Calculated properties

According to DFT (r2SCAN), rhombohedral La2CoSn (R3m, No. 160) (+1.6% biaxial strain in the (11-20) plane, other dimensions held) has a ⟨dNN⟩ of 2.901 Å, a d_min(La–first shell) of 3.052 Å and a longest La bond length in the first coordination shell of 3.834 Å.

At the DFT (r2SCAN) level, BaLu2As2 (I4/mmm) (on the lattice of BaSc2As2) shows a ⟨dNN⟩ of 2.950 Å and a ⟨d⟩ from the Lu site to its 4 NNs of 2.789 Å.

According to DFT (r2SCAN), tetragonal YRuSi (P4/nmm, No. 129) (on the lattice of YNiSi) has a ⟨dNN⟩ of 2.564 Å and a ⟨d⟩ from the Ru site to its 4 NNs of 2.383 Å.

According to DFT (r2SCAN), tetragonal Ti3MoAl2 (P4/mmm, No. 123) (on the lattice of Ti3MoGa2) has a ⟨dNN⟩ of 2.722 Å and a ⟨d⟩ from the Al site to its 14 NNs of 2.936 Å.

According to DFT (r2SCAN), cubic BaSrCdMoO6 (F-43m, No. 216) (on the lattice of BaSrZnMoO6) has a ⟨dNN⟩ of 2.094 Å and a ⟨d⟩ from the Cd site to its 6 NNs of 2.137 Å.

According to DFT (r2SCAN), orthorhombic Sc3Ru2Pt (Cmmm, No. 65) (on the lattice of Sc3Ru2Ni) has a ⟨dNN⟩ of 2.724 Å and a ⟨d⟩ from the Pt site to its 8 NNs of 2.776 Å.

At the DFT (r2SCAN) level, trigonal Zr2Nb4C3 (P-3m1, No. 164) (on the lattice of Ti2Nb4C3) shows a ⟨dNN⟩ of 2.179 Å and a ⟨d⟩ from the Zr site to its 3 NNs of 2.251 Å.

At the r²SCAN+rVV10 level, Hf4Si3GeS4 (I-42m) (on the lattice of Nb4Si3GeS4) shows a ⟨dNN⟩ of 2.546 Å and a ⟨d⟩ from the Hf site to its 9 NNs of 2.672 Å.

At the hybrid DFT (HSE06) level, Ca2HgP2 (I4/mmm) (on the lattice of Sr2HgP2) shows a ⟨dNN⟩ of 2.593 Å and a ⟨d⟩ from the Ca site to its 5 NNs of 3.088 Å.

According to DFT (r2SCAN), ZnAlPSe (R3m) (+2.4% biaxial strain in the (0001) plane, other dimensions held) has a ⟨dNN⟩ of 2.396 Å, a d_min(Zn–first shell) of 2.353 Å and a longest Zn bond length in the first coordination shell of 2.502 Å.

According to DFT (r2SCAN), orthorhombic CaBiO2Cl (Cmcm, No. 63) (on the lattice of PbBiO2Cl) has a ⟨dNN⟩ of 2.467 Å and a ⟨d⟩ from the Ca site to its 4 NNs of 2.330 Å.

At the DFT (r2SCAN) level, trigonal Ca2SF2 (P-3m1, No. 164) (+3% shear strain between [0001] and [1-100]) shows a ⟨dNN⟩ of 2.431 Å, a d_min(S–first shell) of 2.801 Å and a longest S bond length in the first coordination shell of 2.849 Å.

At the hybrid DFT (HSE06) level, trigonal ordered Rb0.5K2.5P (P3m1, No. 156) (+1.5% biaxial strain in the (0001) plane, other dimensions held) shows a ⟨dNN⟩ of 3.346 Å, a d_min(K–first shell) of 3.292 Å and a longest K bond length in the first coordination shell of 3.798 Å.

According to DFT (r2SCAN), trigonal Ge5Si (P3m1, No. 156) (+1.6% uniaxial strain along [0001], other dimensions held) has a ⟨dNN⟩ of 2.440 Å, a d_min(Ge–first shell) of 2.425 Å and a longest Ge bond length in the first coordination shell of 2.489 Å.

According to hybrid DFT (HSE06), trigonal Ba3OSe2 (P-3m1, No. 164) (on the lattice of Ba3OS2) has a ⟨dNN⟩ of 3.006 Å and a ⟨d⟩ from the Se site to its 6 NNs of 3.172 Å.

According to DFT (PBEsol), tetragonal Mg3Y2La (P4/mmm, No. 123) (on the lattice of Mg3Y2Sc) has a ⟨dNN⟩ of 3.182 Å and a ⟨d⟩ from the La site to its 8 NNs of 3.279 Å.